Relaxed structures from a DFT study of Ta substituting for Si at the Σ5 (310)[001] symmetric tilt grain boundary in fluorite NiSi2

They can include metastable forms and reference structures, such as a clean host or a free molecule. Learned potentials proposed many of the starting structures, and made any amorphous part.

A periodic cell (Ni56Si111Ta), relaxed in r2SCAN with the first 26 atoms held:
168
Lattice="5.3861 8.5162 0 -5.3861 8.5162 0 0 0 24.5604" pbc="T T T"
Ni -2.555 5.174 0.981
Ni 2.831 5.174 0.981
Si -3.897 9 1.099
Si 1.489 9.001 1.099
Si -1.43 9.138 1.162
Si 3.956 9.138 1.162
Ni 0.074 2.162 1.95
Ni 0.074 10.678 1.95
Ni -0.148 6.167 22.592
Ni -0.148 14.683 22.592
Si -3.992 10.443 22.722
Si 1.394 10.443 22.722
Si -1.388 10.543 22.737
Si 3.998 10.544 22.737
Si -1.474 4.523 23.595
Si -1.474 13.039 23.595
Si 1.407 4.787 23.678
Ni -2.56 8.873 23.684
Ni 2.826 8.874 23.684
Si 1.407 13.303 23.678
Ni -4.142 7.049 24.383
Si -1.248 7.027 24.362
Ni 1.244 7.049 24.383
Si 4.138 7.027 24.362
Si 0.133 2.947 24.469
Si 0.133 11.463 24.469
Si 1.433 6.648 2.031
Si -3.948 6.651 2.03
Si -1.301 6.664 2.143
Si 4.083 6.667 2.139
Si -1.29 3.995 2.631
Si 1.465 4.001 2.639
Si -1.293 12.511 2.631
Si 1.469 12.517 2.638
Ni -2.605 8.32 3.023
Ni 2.774 8.318 3.022
Ni 0.085 14.243 3.645
Ni 0.082 5.726 3.659
Si -3.974 10.022 3.69
Si -1.247 10.03 3.716
Si 1.412 10.025 3.69
Si 4.139 10.026 3.715
Ni -2.617 11.732 4.504
Ni 2.778 11.732 4.505
Si -3.982 7.425 4.584
Si -1.242 7.448 4.63
Si 1.399 7.429 4.587
Si 4.145 7.441 4.622
Si -1.272 4.886 5.334
Si 1.43 4.882 5.329
Si -1.274 13.405 5.311
Si 1.435 13.403 5.312
Ni 0.098 0.627 5.428
Ni 0.096 9.159 5.442
Si -1.271 2.324 6.206
Si 1.451 2.325 6.214
Si -1.288 10.849 6.212
Si 1.466 10.849 6.216
Ni -2.628 6.574 6.265
Ni 2.763 6.572 6.26
Ni 0.082 4.019 7.017
Ni 0.081 12.557 6.988
Si -3.966 8.288 7.122
Si -1.277 8.292 7.112
Si 1.433 8.286 7.11
Si 4.125 8.282 7.104
Si -1.27 5.69 7.902
Si 1.408 5.7 7.904
Ni -2.608 9.967 7.944
Ni 2.824 9.963 7.943
Si -1.249 14.232 7.899
Si 1.39 14.24 7.908
Si -1.227 3.161 8.749
Si 1.439 3.172 8.732
Si -1.247 11.685 8.697
Si 1.429 11.669 8.671
Ni 0.046 7.403 8.75
Ni 0.044 15.955 8.785
Ni -2.647 4.824 9.547
Ni 2.812 4.843 9.544
Si 1.429 9.092 9.597
Si -3.981 9.152 9.674
Si -1.32 9.127 9.793
Si 4.111 9.175 9.843
Ni 0.135 10.851 10.295
Ni 0.18 2.42 10.441
Si 1.462 6.548 10.396
Si -1.458 6.627 10.372
Si 4.029 6.616 10.441
Si -4.024 6.517 10.459
Si -1.572 3.763 11.281
Si 1.625 4.049 11.297
Si 1.395 12.496 11.307
Ni -2.827 8.16 11.392
Ni 2.609 8.194 11.405
Si -1.343 12.232 11.418
Si -0.091 5.816 12.056
Ni -1.237 9.965 12.112
Si 1.212 9.974 12.087
Ni 4.189 9.932 12.154
Si -0.118 14.114 12.207
Si -3.994 10.013 12.325
Ta -0.001 3.575 13.191
Ni 2.513 11.804 13.235
Ni -2.689 11.879 13.288
Si 1.448 7.861 13.441
Si -1.496 8.005 13.373
Si 3.914 7.969 13.397
Si -3.944 7.889 13.476
Ni -0.056 6.32 14.204
Si -1.437 10.353 14.339
Ni -0.056 14.831 14.258
Si 1.277 10.334 14.429
Si 3.92 10.285 14.369
Si 1.283 13.007 14.925
Si 1.454 4.424 15.05
Si -1.566 4.549 14.99
Si -1.398 12.982 14.958
Ni -2.716 8.676 15.287
Ni 2.59 8.678 15.314
Ni -0.129 2.806 15.951
Si -1.384 6.997 15.967
Si 1.243 6.963 15.993
Si 3.994 7.008 15.983
Si -4.129 7.054 15.999
Ni -0.046 11.285 15.973
Ni -2.782 5.314 16.8
Ni 2.64 5.3 16.81
Si -4.132 9.618 16.779
Si -1.415 9.6 16.862
Si 1.255 9.572 16.926
Si 3.996 9.608 16.861
Si -1.429 3.631 17.619
Si 1.263 3.609 17.596
Si -1.415 12.137 17.617
Si 1.292 12.142 17.627
Ni -0.088 7.87 17.718
Ni -0.094 16.416 17.715
Si -1.452 6.187 18.5
Si 1.288 6.181 18.501
Ni -2.761 10.469 18.538
Si -1.437 14.717 18.506
Si 1.27 14.724 18.494
Ni 2.636 10.458 18.56
Ni -0.074 4.488 19.288
Ni -0.071 13.007 19.284
Si -4.118 8.775 19.353
Si -1.422 8.763 19.385
Si 1.269 8.752 19.393
Si 3.975 8.76 19.402
Si -1.392 2.816 20.201
Si 1.273 2.823 20.192
Ni -2.804 7.083 20.202
Ni 2.59 7.073 20.212
Si -1.401 11.334 20.193
Si 1.271 11.342 20.198
Si 1.251 5.349 21
Si -1.44 5.363 20.97
Si -1.437 13.871 20.974
Si 1.252 13.871 20.999
Ni -0.031 1.119 21.056
Ni -0.042 9.637 21.052
Ni -2.771 12.215 21.838
Ni 2.616 12.217 21.837
Si -1.42 7.942 21.876
Si 3.973 7.943 21.879
Si -4.075 7.907 22.081
Si 1.311 7.905 22.084

A periodic cell (Ni56Si111Ta), relaxed in r2SCAN with the first 26 atoms held:
168
Lattice="5.3861 8.5162 0 -5.3861 8.5162 0 0 0 24.5604" pbc="T T T"
Ni -2.555 5.174 0.981
Ni 2.831 5.174 0.981
Si -3.897 9 1.099
Si 1.489 9.001 1.099
Si -1.43 9.138 1.162
Si 3.956 9.138 1.162
Ni 0.074 2.162 1.95
Ni 0.074 10.678 1.95
Ni -0.148 6.167 22.592
Ni -0.148 14.683 22.592
Si -3.992 10.443 22.722
Si 1.394 10.443 22.722
Si -1.388 10.543 22.737
Si 3.998 10.544 22.737
Si -1.474 4.523 23.595
Si -1.474 13.039 23.595
Si 1.407 4.787 23.678
Ni -2.56 8.873 23.684
Ni 2.826 8.874 23.684
Si 1.407 13.303 23.678
Ni -4.142 7.049 24.383
Si -1.248 7.027 24.362
Ni 1.244 7.049 24.383
Si 4.138 7.027 24.362
Si 0.133 2.947 24.469
Si 0.133 11.463 24.469
Si -3.954 6.648 2.031
Si 1.435 6.65 2.03
Si -1.304 6.669 2.14
Si 4.086 6.666 2.142
Si -1.292 3.994 2.628
Si 1.466 4 2.641
Si -1.293 12.513 2.637
Si 1.467 12.52 2.635
Ni -2.614 8.319 3.023
Ni 2.779 8.319 3.022
Ni 0.081 5.722 3.644
Si -3.976 10.026 3.698
Si -1.252 10.028 3.714
Si 1.414 10.024 3.688
Si 4.137 10.031 3.716
Ni 0.084 14.243 3.658
Ni -2.614 11.733 4.513
Ni 2.775 11.739 4.496
Si -3.987 7.432 4.589
Si -1.245 7.438 4.622
Si 1.402 7.419 4.58
Si 4.142 7.448 4.629
Si -1.273 4.892 5.328
Si 1.428 4.887 5.321
Si -1.274 13.406 5.329
Si 1.436 13.402 5.328
Ni 0.092 0.643 5.439
Ni 0.095 9.142 5.422
Si -1.276 2.348 6.211
Si 1.451 2.349 6.241
Si -1.271 10.846 6.207
Si 1.448 10.85 6.197
Ni -2.624 6.573 6.274
Ni 2.755 6.571 6.267
Ni 0.08 4.052 7.005
Ni 0.085 12.543 7.004
Si -3.949 8.297 7.102
Si -1.275 8.295 7.095
Si 1.418 8.284 7.105
Si 4.11 8.29 7.104
Si -1.267 5.704 7.937
Si 1.402 5.712 7.937
Ni -2.577 9.984 7.926
Ni 2.784 9.987 7.912
Si -1.269 14.211 7.912
Si 1.417 14.21 7.922
Si -1.23 3.18 8.733
Si -1.281 11.73 8.734
Si 1.435 11.697 8.713
Ni 0.059 15.917 8.737
Si 1.439 3.2 8.769
Ni 0.028 7.436 8.76
Ni -2.597 4.83 9.597
Ni 2.78 4.901 9.595
Si -3.947 9.084 9.59
Si 1.388 9.148 9.572
Si -1.315 9.133 9.78
Si 4.047 9.137 9.767
Ni 0.112 2.257 10.274
Ni 0.106 10.907 10.332
Si -3.984 6.528 10.435
Si 1.339 6.546 10.403
Si 4.045 6.693 10.375
Si -1.315 6.565 10.502
Ni 2.528 8.273 11.339
Si 1.547 12.435 11.326
Si -1.303 3.669 11.423
Ni -2.767 8.131 11.393
Si -1.622 12.121 11.371
Si -3.902 10.155 11.975
Si 0.087 5.393 12.147
Ni -1.304 9.978 12.088
Si 1.119 9.974 12.12
Si 0.021 14.012 12.132
Ni 4.288 9.932 12.162
Ta 2.806 5.707 12.402
Si -1.453 7.963 13.334
Ni 2.619 11.87 13.28
Si -4.018 7.926 13.353
Si 3.895 8.024 13.384
Ni -2.816 11.798 13.386
Si 1.465 7.899 13.457
Ni 0.02 6.316 14.188
Ni -0.145 14.823 14.178
Si -1.418 10.307 14.327
Si 3.964 10.383 14.326
Si -4.138 10.285 14.373
Si 1.322 10.408 14.433
Si -1.416 4.506 14.891
Si 1.311 4.472 14.946
Si -1.486 12.999 14.946
Si 1.28 13.022 14.902
Ni -2.788 8.626 15.261
Ni 2.619 8.742 15.307
Ni -0.063 2.769 15.943
Si -1.376 6.971 15.935
Ni -0.098 11.301 15.939
Si -4.168 6.96 15.959
Si 1.263 7.014 16.003
Si 3.971 7.019 15.978
Ni -2.763 5.283 16.751
Ni 2.617 5.296 16.791
Si -1.425 9.581 16.838
Si -4.117 9.567 16.885
Si 1.245 9.592 16.914
Si 3.991 9.605 16.883
Si -1.428 3.617 17.597
Si 1.284 3.617 17.614
Si -1.429 12.143 17.62
Si 1.281 12.138 17.599
Ni -0.103 7.886 17.7
Ni -0.086 16.392 17.705
Si -1.462 6.187 18.478
Si 1.278 6.194 18.487
Ni -2.753 10.452 18.542
Si -1.451 14.703 18.497
Si 1.295 14.704 18.478
Ni 2.628 10.459 18.557
Ni -0.083 4.49 19.268
Ni -0.066 13.006 19.276
Si -4.119 8.751 19.382
Si -1.415 8.755 19.393
Si 1.261 8.753 19.387
Si 3.971 8.752 19.394
Si -1.401 2.82 20.199
Si 1.27 2.825 20.186
Ni -2.798 7.075 20.207
Ni 2.583 7.073 20.207
Si -1.395 11.331 20.191
Si 1.274 11.344 20.201
Si 1.245 5.349 20.992
Si -1.437 5.358 20.966
Si -1.435 13.874 20.967
Si 1.252 13.868 20.995
Ni -0.038 1.121 21.051
Ni -0.038 9.638 21.055
Ni -2.771 12.215 21.831
Ni 2.616 12.219 21.843
Si -1.417 7.942 21.876
Si 3.967 7.942 21.877
Si -4.074 7.905 22.083
Si 1.311 7.906 22.085

A periodic cell (Ni56Si111Ta), relaxed in r2SCAN with the first 26 atoms held:
168
Lattice="5.3861 8.5162 0 -5.3861 8.5162 0 0 0 24.5604" pbc="T T T"
Ni -2.555 5.174 0.981
Ni 2.831 5.174 0.981
Si -3.897 9 1.099
Si 1.489 9.001 1.099
Si -1.43 9.138 1.162
Si 3.956 9.138 1.162
Ni 0.074 2.162 1.95
Ni 0.074 10.678 1.95
Ni -0.148 6.167 22.592
Ni -0.148 14.683 22.592
Si -3.992 10.443 22.722
Si 1.394 10.443 22.722
Si -1.388 10.543 22.737
Si 3.998 10.544 22.737
Si -1.474 4.523 23.595
Si -1.474 13.039 23.595
Si 1.407 4.787 23.678
Ni -2.56 8.873 23.684
Ni 2.826 8.874 23.684
Si 1.407 13.303 23.678
Ni -4.142 7.049 24.383
Si -1.248 7.027 24.362
Ni 1.244 7.049 24.383
Si 4.138 7.027 24.362
Si 0.133 2.947 24.469
Si 0.133 11.463 24.469
Si -3.95 6.648 2.03
Si 1.434 6.647 2.03
Si -1.299 6.663 2.14
Si 4.085 6.664 2.14
Si -1.292 3.992 2.631
Si 1.466 3.997 2.639
Si -1.293 12.506 2.632
Si 1.47 12.513 2.636
Ni -2.608 8.314 3.018
Ni 2.777 8.312 3.026
Ni 0.086 14.234 3.644
Ni 0.084 5.721 3.651
Si -3.976 10.013 3.694
Si -1.248 10.021 3.714
Si 1.411 10.016 3.688
Si 4.142 10.018 3.719
Ni -2.616 11.719 4.502
Ni 2.775 11.723 4.503
Si -3.981 7.419 4.585
Si -1.246 7.438 4.624
Si 1.403 7.416 4.589
Si 4.147 7.431 4.627
Si -1.272 4.879 5.322
Si 1.433 4.87 5.321
Si -1.274 13.389 5.31
Si 1.432 13.393 5.314
Ni 0.101 0.615 5.436
Ni 0.093 9.142 5.432
Si -1.273 2.312 6.203
Si 1.457 2.309 6.221
Si -1.29 10.828 6.215
Si 1.459 10.832 6.208
Ni -2.63 6.564 6.258
Ni 2.768 6.55 6.264
Ni 0.084 4.011 6.995
Ni 0.074 12.537 6.984
Si -3.964 8.279 7.147
Si -1.276 8.275 7.11
Si 1.431 8.264 7.098
Si 4.13 8.263 7.109
Si -1.267 5.678 7.89
Si 1.417 5.667 7.91
Ni 2.813 9.94 7.925
Si -1.256 14.202 7.913
Si 1.382 14.227 7.895
Ni -2.6 9.944 7.951
Si 1.424 3.135 8.734
Si -1.238 3.152 8.716
Ni 0.056 7.381 8.738
Si -1.238 11.652 8.711
Si 1.433 11.655 8.659
Ni 0.046 15.925 8.785
Ni -2.654 4.82 9.523
Ni 2.805 4.793 9.564
Si 1.431 9.055 9.584
Si -1.316 9.116 9.826
Si -3.984 9.151 9.761
Si 4.12 9.157 9.823
Ni 0.166 10.837 10.301
Ni 0.111 2.417 10.396
Si 1.472 6.5 10.387
Si -1.44 6.601 10.356
Si 4.04 6.57 10.437
Si -4.012 6.531 10.465
Si -1.569 3.786 11.262
Si 1.635 3.89 11.323
Si 1.402 12.525 11.293
Ni -2.751 8.118 11.409
Ni 2.643 8.125 11.38
Si -1.326 12.187 11.442
Si -0.058 5.807 12.042
Si 1.436 10.032 12.007
Ni 3.876 10.095 12.031
Ni -1.028 9.909 12.181
Si -0.116 14.096 12.216
Ta -0.021 3.597 13.216
Ni 2.502 11.891 13.292
Ni -2.654 11.957 13.349
Si 1.422 7.883 13.393
Si -3.996 7.958 13.369
Si -1.502 7.998 13.386
Si 3.916 8.008 13.363
Ni -0.055 6.333 14.197
Si -4.013 10.22 14.178
Si 3.891 10.284 14.3
Si -1.418 10.375 14.338
Ni -0.059 14.87 14.257
Si 1.207 10.363 14.366
Si 1.259 13.033 14.94
Si -1.565 4.561 14.991
Si 1.442 4.562 15.038
Si -1.39 13.039 14.989
Ni -2.717 8.711 15.316
Ni 2.553 8.717 15.279
Ni -0.064 2.751 15.901
Si -4.118 7.045 15.976
Si -1.382 7.014 15.956
Si 1.24 7 15.989
Si 3.976 7.042 15.969
Ni -0.065 11.31 15.986
Ni -2.767 5.322 16.786
Ni 2.635 5.333 16.828
Si -4.12 9.61 16.846
Si 3.979 9.613 16.836
Si -1.396 9.62 16.887
Si 1.252 9.602 16.914
Si -1.406 3.629 17.58
Si 1.276 3.627 17.591
Si -1.423 12.163 17.628
Si 1.297 12.158 17.624
Ni -0.088 7.887 17.71
Ni -0.092 16.428 17.699
Si -1.449 6.2 18.498
Si 1.283 6.205 18.509
Ni -2.762 10.482 18.546
Ni 2.649 10.474 18.543
Si -1.435 14.736 18.513
Si 1.277 14.734 18.482
Ni -0.075 4.491 19.269
Ni -0.066 13.023 19.281
Si -4.12 8.777 19.372
Si -1.421 8.77 19.387
Si 1.276 8.768 19.382
Si 3.978 8.772 19.396
Si -1.39 2.823 20.199
Si 1.268 2.832 20.196
Ni -2.803 7.089 20.202
Ni 2.591 7.09 20.215
Si -1.396 11.348 20.196
Si 1.278 11.351 20.191
Si -1.439 5.364 20.963
Si 1.251 5.357 20.993
Ni -0.037 9.645 21.044
Si -1.437 13.881 20.973
Si 1.255 13.877 21
Ni -0.034 1.123 21.059
Ni -2.772 12.221 21.837
Ni 2.617 12.22 21.836
Si -1.415 7.947 21.876
Si 3.974 7.948 21.882
Si -4.075 7.908 22.085
Si 1.311 7.91 22.086

A periodic cell (Ni56Si111Ta), relaxed in r2SCAN with the first 26 atoms held:
168
Lattice="5.3861 8.5162 0 -5.3861 8.5162 0 0 0 24.5604" pbc="T T T"
Ni -2.555 5.174 0.981
Ni 2.831 5.174 0.981
Si -3.897 9 1.099
Si 1.489 9.001 1.099
Si -1.43 9.138 1.162
Si 3.956 9.138 1.162
Ni 0.074 2.162 1.95
Ni 0.074 10.678 1.95
Ni -0.148 6.167 22.592
Ni -0.148 14.683 22.592
Si -3.992 10.443 22.722
Si 1.394 10.443 22.722
Si -1.388 10.543 22.737
Si 3.998 10.544 22.737
Si -1.474 4.523 23.595
Si -1.474 13.039 23.595
Si 1.407 4.787 23.678
Ni -2.56 8.873 23.684
Ni 2.826 8.874 23.684
Si 1.407 13.303 23.678
Ni -4.142 7.049 24.383
Si -1.248 7.027 24.362
Ni 1.244 7.049 24.383
Si 4.138 7.027 24.362
Si 0.133 2.947 24.469
Si 0.133 11.463 24.469
Si -3.942 6.654 2.028
Si 1.447 6.655 2.031
Si -1.29 6.662 2.138
Si 4.092 6.668 2.139
Si -1.281 4.002 2.623
Si 1.476 4 2.639
Si -1.28 12.516 2.632
Si 1.474 12.522 2.627
Ni -2.594 8.318 3.017
Ni 2.789 8.323 3.026
Ni 0.104 5.728 3.647
Ni 0.1 14.249 3.647
Si -3.954 10.031 3.678
Si -1.237 10.025 3.722
Si 1.425 10.031 3.687
Si 4.151 10.031 3.715
Ni -2.596 11.735 4.507
Ni 2.787 11.751 4.485
Si -3.956 7.426 4.585
Si 1.419 7.427 4.587
Si 4.166 7.449 4.623
Si -1.217 7.45 4.619
Si -1.247 4.892 5.319
Si 1.456 4.896 5.323
Si -1.258 13.412 5.316
Si 1.456 13.419 5.318
Ni 0.132 0.639 5.421
Ni 0.114 9.151 5.439
Si -1.243 2.349 6.174
Si -3.903 10.851 6.22
Si -1.249 10.857 6.212
Si 1.47 10.866 6.187
Ni -2.578 6.581 6.261
Ni 2.786 6.579 6.267
Ni 0.109 4.039 6.994
Ni 0.097 12.572 6.99
Si -3.905 8.304 7.096
Si -1.23 8.289 7.133
Si 1.45 8.284 7.113
Si 4.154 8.294 7.09
Si -1.23 5.71 7.926
Si 1.435 5.715 7.929
Ni -2.541 9.989 7.949
Ni 2.834 9.994 7.863
Si -1.238 14.235 7.922
Si 1.446 14.23 7.9
Si -1.23 3.191 8.704
Si 1.483 3.204 8.701
Si -1.216 11.72 8.734
Si 1.476 11.704 8.659
Ni 0.114 15.944 8.724
Ni 0.086 7.403 8.808
Si 1.468 9.137 9.544
Ni -2.592 4.837 9.566
Ni 2.807 4.871 9.596
Si -3.927 9.127 9.608
Si 4.16 9.182 9.701
Si -1.256 9.138 9.836
Ni 0.172 2.398 10.305
Ni 0.204 10.906 10.3
Si -3.983 6.525 10.443
Si 4.085 6.634 10.385
Si -1.361 6.596 10.472
Si 1.442 6.589 10.561
Si 1.527 4.002 11.322
Ni 2.748 8.257 11.256
Si 1.493 12.566 11.333
Si -1.385 3.805 11.411
Ni -2.829 8.178 11.43
Si -1.351 12.204 11.433
Si 1.527 10.137 11.976
Si -4.191 10.014 12.101
Ni 4.159 10.097 12.125
Si -0.023 5.596 12.237
Ni -0.997 9.845 12.168
Si -0.13 14.106 12.178
Ta 1.066 7.936 13.211
Ni -2.786 11.785 13.258
Ni 2.535 11.883 13.291
Si -4.01 7.907 13.444
Si -1.551 7.957 13.42
Si 3.797 8.052 13.36
Ni -0.107 14.879 14.221
Si -1.413 10.318 14.342
Si 3.939 10.395 14.335
Ni -0.215 6.13 14.373
Si -4.094 10.348 14.438
Si 1.233 10.3 14.374
Si -1.481 13.025 14.908
Si 1.249 13.024 14.92
Si -1.551 4.414 15.019
Si 1.276 4.443 14.96
Ni -2.792 8.683 15.314
Ni 2.61 8.715 15.285
Si 1.227 7.02 15.909
Ni -0.096 11.317 15.94
Ni -0.088 2.72 15.982
Si -4.172 6.981 16.004
Si -1.48 6.958 16.033
Si 3.952 7.007 15.975
Ni -2.848 5.267 16.844
Ni 2.594 5.301 16.775
Si -4.15 9.555 16.929
Si -1.412 9.604 16.862
Si 1.244 9.593 16.896
Si 3.96 9.56 16.877
Si -1.455 3.617 17.611
Si 1.266 3.621 17.611
Si 1.231 12.112 17.643
Si -1.448 12.15 17.605
Ni -0.106 7.885 17.695
Ni -0.11 16.375 17.737
Si -1.475 6.184 18.499
Si 1.264 6.195 18.468
Si -1.474 14.686 18.493
Si 1.243 14.686 18.527
Ni -2.762 10.46 18.55
Ni 2.619 10.452 18.556
Ni -0.093 4.489 19.274
Ni -0.116 12.985 19.308
Si 1.251 8.747 19.384
Si -4.128 8.751 19.392
Si -1.421 8.754 19.395
Si 3.956 8.753 19.404
Si -1.407 2.813 20.198
Si 1.26 2.829 20.193
Ni -2.805 7.075 20.213
Ni 2.572 7.07 20.204
Si -1.418 11.318 20.211
Si 1.258 11.335 20.203
Si 1.239 5.348 20.989
Si -1.444 5.357 20.973
Si -1.458 13.874 20.982
Si 1.24 13.86 20.999
Ni -0.042 1.122 21.056
Ni -0.044 9.629 21.06
Ni -2.786 12.215 21.845
Ni 2.61 12.216 21.838
Si -1.423 7.937 21.882
Si 3.962 7.938 21.876
Si -4.078 7.908 22.089
Si 1.306 7.905 22.086

A periodic cell (Ni56Si111Ta), relaxed in r2SCAN with the first 26 atoms held:
168
Lattice="5.3861 8.5162 0 -5.3861 8.5162 0 0 0 24.5604" pbc="T T T"
Ni -2.555 5.174 0.981
Ni 2.831 5.174 0.981
Si -3.897 9 1.099
Si 1.489 9.001 1.099
Si -1.43 9.138 1.162
Si 3.956 9.138 1.162
Ni 0.074 2.162 1.95
Ni 0.074 10.678 1.95
Ni -0.148 6.167 22.592
Ni -0.148 14.683 22.592
Si -3.992 10.443 22.722
Si 1.394 10.443 22.722
Si -1.388 10.543 22.737
Si 3.998 10.544 22.737
Si -1.474 4.523 23.595
Si -1.474 13.039 23.595
Si 1.407 4.787 23.678
Ni -2.56 8.873 23.684
Ni 2.826 8.874 23.684
Si 1.407 13.303 23.678
Ni -4.142 7.049 24.383
Si -1.248 7.027 24.362
Ni 1.244 7.049 24.383
Si 4.138 7.027 24.362
Si 0.133 2.947 24.469
Si 0.133 11.463 24.469
Si -3.953 6.646 2.029
Si 1.436 6.649 2.034
Si -1.294 6.662 2.142
Si 4.089 6.663 2.14
Si -1.286 3.996 2.631
Si 1.468 4.003 2.647
Si -1.293 12.507 2.634
Si 1.472 12.513 2.634
Ni -2.608 8.312 3.021
Ni 2.783 8.312 3.024
Ni 0.086 14.227 3.644
Ni 0.091 5.721 3.66
Si -3.971 10.018 3.692
Si -1.248 10.026 3.708
Si 1.421 10.023 3.68
Si 4.143 10.021 3.716
Ni -2.611 11.731 4.508
Ni 2.787 11.732 4.491
Si -3.985 7.413 4.579
Si -1.241 7.437 4.626
Si 1.416 7.414 4.596
Si 4.145 7.427 4.63
Si -1.266 4.884 5.335
Si -1.265 13.396 5.326
Si 1.437 13.389 5.317
Ni 0.1 0.62 5.43
Si 1.439 4.891 5.356
Ni 0.106 9.15 5.408
Si -1.261 2.335 6.201
Si 1.452 2.333 6.206
Si -1.267 10.838 6.206
Si 1.469 10.839 6.197
Ni -2.634 6.557 6.265
Ni 2.776 6.554 6.28
Ni 0.091 4.033 7.005
Ni 0.098 12.535 6.997
Si -3.956 8.275 7.106
Si -1.28 8.291 7.067
Si 1.436 8.277 7.107
Si 4.12 8.277 7.109
Si -1.238 5.705 7.926
Ni -2.591 9.972 7.916
Ni 2.814 9.982 7.907
Si -1.273 14.185 7.938
Si 1.414 14.207 7.927
Si 1.421 5.732 8.036
Si -1.24 3.19 8.719
Si 1.454 3.188 8.696
Ni 0.008 7.457 8.693
Si -1.216 11.665 8.722
Si 1.468 11.677 8.694
Ni 0.045 15.916 8.77
Ni -2.585 4.838 9.593
Ni 2.843 4.753 9.637
Si 1.43 9.022 9.586
Si -3.948 9.094 9.591
Si -1.267 9.132 9.777
Si 4.062 9.16 9.774
Ni 0.137 2.33 10.296
Si 3.894 6.697 10.327
Ni 0.192 10.856 10.313
Si -3.938 6.55 10.414
Si -1.289 6.639 10.406
Si 1.44 3.912 11.238
Si 1.528 12.463 11.315
Ni -2.765 8.179 11.388
Ni 2.625 8.28 11.367
Si -1.341 12.134 11.41
Si -1.322 3.788 11.452
Si 0.029 5.678 12.071
Ni -1.157 9.942 12.118
Si -4.117 9.988 12.062
Si 1.307 9.991 12.075
Si 0.056 14.124 12.106
Ni 4.211 10.024 12.151
Ta 2.862 5.706 12.414
Ni -2.85 11.734 13.239
Si -1.444 7.959 13.344
Ni 2.597 11.876 13.277
Si -3.957 7.859 13.398
Si 1.492 7.855 13.387
Si 3.914 8.065 13.391
Ni 0.012 6.302 14.207
Ni -0.13 14.841 14.184
Si -1.429 10.314 14.314
Si 3.959 10.409 14.339
Si -4.114 10.295 14.417
Si 1.281 10.406 14.408
Si -1.433 4.508 14.909
Si 1.323 4.467 14.921
Si -1.514 13.016 14.892
Si 1.28 13.024 14.908
Ni -2.774 8.635 15.274
Ni 2.595 8.754 15.291
Ni -0.129 11.324 15.921
Ni -0.056 2.771 15.954
Si -4.17 6.97 15.975
Si -1.372 6.973 15.95
Si 1.259 7.022 16.001
Si 3.962 7.036 15.975
Ni -2.773 5.292 16.764
Ni 2.616 5.296 16.777
Si -1.422 9.595 16.848
Si -4.119 9.568 16.9
Si 1.23 9.605 16.899
Si 3.977 9.609 16.875
Si -1.428 3.629 17.598
Si 1.284 3.624 17.623
Si -1.436 12.149 17.626
Si 1.262 12.148 17.59
Ni -0.102 7.896 17.707
Ni -0.095 16.402 17.708
Si -1.464 6.194 18.485
Si 1.277 6.199 18.479
Ni -2.755 10.456 18.55
Ni 2.615 10.471 18.544
Si -1.454 14.704 18.49
Si 1.285 14.709 18.485
Ni -0.083 4.498 19.273
Ni -0.072 13.009 19.28
Si -4.124 8.756 19.388
Si -1.417 8.759 19.398
Si 1.261 8.759 19.387
Si 3.961 8.763 19.391
Si -1.406 2.826 20.193
Si 1.265 2.83 20.19
Ni -2.802 7.079 20.208
Ni 2.583 7.075 20.202
Si -1.396 11.334 20.195
Si 1.271 11.347 20.199
Ni -0.045 1.127 21.05
Si -1.44 5.361 20.969
Si 1.246 5.352 20.993
Si -1.439 13.877 20.968
Si 1.251 13.868 20.996
Ni -0.037 9.64 21.058
Ni -2.772 12.216 21.832
Ni 2.615 12.219 21.841
Si -1.418 7.943 21.877
Si 3.967 7.943 21.875
Si -4.077 7.908 22.083
Si 1.31 7.906 22.083
